Calculated properties

We ran DFT-r2SCAN on LiBa4Nb3O12 [R3m] and found that its magnetization M is 0.0 Bohr magnetons per atom.
When triclinic Si₃Cl₄F₆ [P1̄, triclinic] is calculated with r2SCAN+rVV10, the magnetization M is 0.0 Bohr magnetons per atom.
When trigonal SrGaSiH [P3m1, trigonal] is calculated with DFT-r2SCAN, the magnetization M is 0.0 Bohr magnetons per atom.
We ran r2SCAN+rVV10 on monoclinic yttrium(III) chloride [C2/m, monoclinic] and found that its magnetization M is 0.0 Bohr magnetons per atom.
When alpha-MoSi2 [I4/mmm] is calculated with r2SCAN+rVV10, the magnetization M is 0.0 Bohr magnetons per atom.
When GeSb2 [Pnma] is calculated with DFT-r2SCAN, the magnetization M is 0.0 Bohr magnetons per atom.
When CaLaIn2 [I4/mmm] is calculated with DFT-PBE, the magnetization M is 0.0 Bohr magnetons per atom.
We ran DFT-r2SCAN on monoclinic V₅Ni₃P₄ [Pm, monoclinic] and found that its magnetization M is 0.0 Bohr magnetons per atom.
When monoclinic KNaSn₂O₃ [Cm, monoclinic] is calculated with DFT-PBEsol, the magnetization M is 0.0 Bohr magnetons per atom.
We ran r2SCAN+rVV10 on cubic lead scandium tantalate [Fm3̄m, cubic] and found that its magnetization M is 0.0 Bohr magnetons per atom.
We ran r2SCAN+rVV10 on hexagonal YAl₃C₃ [P6₃/mmc, hexagonal] and found that its magnetization M is 0.0 Bohr magnetons per atom.
When rhombohedral lanthanum nitride [R3m, rhombohedral] is calculated with r2SCAN+rVV10, the magnetization M is 0.0 Bohr magnetons per atom.
We ran DFT-r2SCAN on L21 DyAg₂In (remark: 4f moments left out) and found that its magnetization M is 0.0 Bohr magnetons per atom.
We ran r2SCAN+rVV10 on trigonal Cd₃MnSe₄ [P3m1, trigonal] and found that its magnetization M is 0.0 Bohr magnetons per atom.
We ran DFT-r2SCAN on hexagonal LaMgZn [P6̄2m, hexagonal] and found that its magnetization M is 0.0 Bohr magnetons per atom.
When tetragonal MgIn₂ [I4₁/amd, tetragonal] is calculated with DFT-r2SCAN, the magnetization M is 0.0 Bohr magnetons per atom.
When K5SbS4Cl2 [Amm2] is calculated with r2SCAN+rVV10, the magnetization M is 0.0 Bohr magnetons per atom.
We ran DFT-r2SCAN on monoclinic LuCCl [C2/m, monoclinic] and found that its magnetization M is 0.0 Bohr magnetons per atom.
When tetragonal HfGeTe [P4/nmm, tetragonal] is calculated with rev-vdW-DF2, the magnetization M is 0.0 Bohr magnetons per atom.
We ran r2SCAN+D3 on monoclinic Lu(NH₃)I₃ [Pm, monoclinic] and found that its magnetization M is 0.0 Bohr magnetons per atom.
When trigonal dichromium nitride [P3̄1m, trigonal] is calculated with DFT-r2SCAN, the magnetization M is 0.0 Bohr magnetons per atom.
When K2LiCu2S3 [Amm2] is calculated with DFT-r2SCAN, the magnetization M is 0.0 Bohr magnetons per atom.
We ran DFT-r2SCAN on rhombohedral LuSb₂O₄Cl [R3̄m, rhombohedral] and found that its magnetization M is 0.0 Bohr magnetons per atom.
We ran DFT-r2SCAN on hexagonal RbAuH₂ [P6₃/mmc, hexagonal] and found that its magnetization M is 0.0 Bohr magnetons per atom.
We ran DFT-r2SCAN on tetragonal LaCuSi₃ [I4mm, tetragonal] and found that its magnetization M is 0.0 Bohr magnetons per atom.
We ran DFT-r2SCAN on NaN3 [P-6m2] and found that its magnetization M is 0.0 Bohr magnetons per atom.
We ran DFT-r2SCAN on orthorhombic NbCuBe [Imma, orthorhombic] and found that its magnetization M is 0.0 Bohr magnetons per atom.
We ran DFT-PBE on CsCl-type ruthenium monosilicide [Pm3̄m, cubic] and found that its magnetization M is 0.0 Bohr magnetons per atom.
When orthorhombic BiInO₄ [Cmmm, orthorhombic] is calculated with DFT-r2SCAN, the magnetization M is 0.0 Bohr magnetons per atom.
When cubic Sc₂MgIn [Fm3̄m, cubic] is calculated with DFT-r2SCAN, the magnetization M is 0.0 Bohr magnetons per atom.
We ran DFT-r2SCAN on cubic CePtSn [F4̄3m, cubic] and found that its magnetization M is 0.0 Bohr magnetons per atom.
We ran DFT-PBEsol on CrIrPtBe [P4mm] and found that its magnetization M is 0.0 Bohr magnetons per atom.